Compound & Symmetry & Theory & Volume per atom [Å3/atom] \\
\hline
cubic LuGaO$_{3}$ (lutetium gallium oxide) & Pm$\bar{3}$m & HSE06 & 10.8 \\
MgTlO6Br & P-31m & r2SCAN-L & 12.9 \\